Computed values

ωB97M-V//ωB97X-D3(BJ) gives gaseous C7H6 (SMILES [CH]c1ccccc1) (remark: not checked against measurements; a ground state's spin is unsure) an adiabatic electron affinity of 1.19 eV.

r2SCAN-D4//ωB97X-D3(BJ) gives gaseous ZnMe2(NCMe) (name: (acetonitrile)dimethylzinc) (remark: not checked against measurements; the ion is at best metastable; a dipole-bound anion wouldn't show in this basis) an adiabatic electron affinity of 0.08 eV.

CCSD(T)//ωB97X-D3(BJ) predicts that gaseous HN3 (name: hydrazoic acid) (remark: the ion is at best metastable) has an adiabatic electron affinity of -0.10 eV.

r2SCAN-D4//ωB97X-D3(BJ) gives gaseous C2F5Br (name: bromopentafluoroethane) (remark: not checked against measurements) an adiabatic electron affinity of 1.21 eV and an E(neutral) − E(anion) at the anion's equilibrium geometry of 2.98 eV.